PET-OMAD-S (machine-learned potential) gives Mg2AgLi in Fm-3m, No. 225 (at 8 gigapascals) a lowest zone-center optical phonon frequency (negative if imaginary) of 190.5 cm^-1. DFT (r2SCAN) predicts that SrCaTi2O6 in I-42m, No. 121 (under biaxial strain of -3.6% in the (001) plane) has a lowest zone-center optical phonon frequency (negative if imaginary) of -148.3 cm^-1, a direction-averaged optical dielectric constant of 5.635, a mean long-wavelength refractive index of 2.374 and a birefringence n_∥ − n_⊥ relative to the optic axis of -0.048. DFT-PBEsol predicts that BVO4 in I-4 (-0.8% uniaxial strain along [110]) has a lowest zone-center optical phonon frequency (negative if imaginary) of 84.52 cm^-1, a direction-averaged optical dielectric constant of 3.562 and a mean long-wavelength refractive index of 1.887. DFT-PBEsol gives cinnabar-type mercury(II) selenide in P3121, No. 152 (under biaxial strain of +1.5% in the (10-10) plane) a lowest zone-center optical phonon frequency (negative if imaginary) of 23.88 cm^-1. PBE+D3(BJ) predicts that elemental selenium in P3121, No. 152 (uniaxially strained by +2% along [0001]) has a lowest zone-center optical phonon frequency (negative if imaginary) of 125.5 cm^-1. PET-MAD-S 1.6 (machine-learned potential) predicts that Nb5C2N3 in R-3m, No. 166 has a lowest zone-center optical phonon frequency (negative if imaginary) of 83.64 cm^-1. MACE-MPA-0 (machine-learned potential) gives RbScSiO4 in P63, No. 173 a lowest zone-center optical phonon frequency (negative if imaginary) of 55.60 cm^-1. DFT-PBEsol gives gallium mononitride (+1.5% biaxial strain in (0001), no Poisson relaxation) a lowest zone-center optical phonon frequency (negative if imaginary) of 139.7 cm^-1, a direction-averaged optical dielectric constant of 6.017 and a mean long-wavelength refractive index of 2.453. Experiment gives unstrained GaN (wurtzite, P63mc) an electronic permittivity of 5.4 and a refractive index of 2.6 (at 360 nm, near band-gap wavelength). PET-OMAD-S+D3(BJ) (machine-learned potential) predicts that PbCdI4 in P3m1 (+2.4% biaxial strain in the (0001) plane) has a lowest zone-center optical phonon frequency (negative if imaginary) of 20.87 cm^-1. DFT (LDA) predicts that antifluorite sodium monoxide (uniaxially strained by +1.2% along [111]) has a lowest zone-center optical phonon frequency (negative if imaginary) of 249.8 cm^-1, a direction-averaged optical dielectric constant of 3.139 and a mean long-wavelength refractive index of 1.772. DFT-PBE gives ZnSiO3 in C2/m (+1% uniaxial strain along [010]) a lowest zone-center optical phonon frequency (negative if imaginary) of 100.8 cm^-1. PW91 predicts that cubic barium difluoride in Fm-3m, No. 225 (under biaxial strain of -3% in the (110) plane) has a lowest zone-center optical phonon frequency (negative if imaginary) of 170.2 cm^-1. vdW-DF-cx predicts that antifluorite dipotassium selenide in Fm-3m, No. 225 (constrained to the K2S lattice) has a lowest zone-center optical phonon frequency (negative if imaginary) of 140.0 cm^-1. PET-MAD-S 1.6 (machine-learned potential) gives InAlSb2 in P-4m2 (+1% uniaxial strain along [100]) a lowest zone-center optical phonon frequency (negative if imaginary) of 49.26 cm^-1. PET-MAD-S 1.6 (machine-learned potential) predicts that bismuth vanadium tetraoxide in Cmmm, No. 65 has a lowest zone-center optical phonon frequency (negative if imaginary) of -433.2 cm^-1. r2SCAN+D3(BJ) gives Lu2O3 in Ia-3 a lowest zone-center optical phonon frequency (negative if imaginary) of 82.04 cm^-1. DFT-PBE gives beta-tellurium(VI) oxide (at 5 gigapascals) a lowest zone-center optical phonon frequency (negative if imaginary) of 199.3 cm^-1. SevenNet-0 (machine-learned potential) predicts that MgSnGe2N4 in Cm, No. 8 has a lowest zone-center optical phonon frequency (negative if imaginary) of -95.49 cm^-1. MACE-MPA-0 (machine-learned potential) predicts that Al2PSb in R3m, No. 160 (under biaxial strain of -1% in the (0001) plane) has a lowest zone-center optical phonon frequency (negative if imaginary) of 77.08 cm^-1. DFT-PBE predicts that Hf2Au in I4/mmm, No. 139 has a lowest zone-center optical phonon frequency (negative if imaginary) of 79.78 cm^-1. SevenNet-0 (machine-learned potential) predicts that Sr2HfTiO6 in Amm2, No. 38 (initial space group Amm2) has a lowest zone-center optical phonon frequency (negative if imaginary) of 68.92 cm^-1. optB88-vdW gives TiS2 in P-3m1 (on the lattice of TiSe2) a lowest zone-center optical phonon frequency (negative if imaginary) of -32.32 cm^-1. PET-OMat-S (machine-learned potential) gives RbSr2AsBr2 in P-6m2, No. 187 a lowest zone-center optical phonon frequency (negative if imaginary) of 37.17 cm^-1. MACE-MPA-0+D3(BJ) (machine-learned potential) gives Ru2PtNiGe4 in Pm a lowest zone-center optical phonon frequency (negative if imaginary) of 86.99 cm^-1. MACE-MPA-0+D3(BJ) (machine-learned potential) gives LiLaSn2O6 in Fm-3m, No. 225 a lowest zone-center optical phonon frequency (negative if imaginary) of -251.6 cm^-1. DFT-PBEsol predicts that platinum monosilicide in P213, No. 198 has a lowest zone-center optical phonon frequency (negative if imaginary) of 56.40 cm^-1. PBE+D3 gives Sn2GeSi in P-4m2 a lowest zone-center optical phonon frequency (negative if imaginary) of 56.06 cm^-1. SevenNet-0 (machine-learned potential) gives MoCo3Si8 in Cmmm, No. 65 (remark: doubtful: it relaxed to a cell whose proportions differ from the given one's by over 8%) a lowest zone-center optical phonon frequency (negative if imaginary) of -43.63 cm^-1. SevenNet-0 (machine-learned potential) predicts that silver diphosphide in P21/c, No. 14 ([001]–[010] shear strain: +3%) has a lowest zone-center optical phonon frequency (negative if imaginary) of 37.73 cm^-1. GFN1-xTB (tight binding) gives Sn6O in P-31c, No. 163 a lowest zone-center optical phonon frequency (negative if imaginary) of 74.83 cm^-1. DFT-PBEsol predicts that a 2D sheet of tungsten(IV) selenide has a lowest zone-center optical phonon frequency (negative if imaginary) of 173.4 cm^-1. PET-OMat-S (machine-learned potential) predicts that Mg4Sb2Se in P4/mmm, No. 123 has a lowest zone-center optical phonon frequency (negative if imaginary) of -59.54 cm^-1.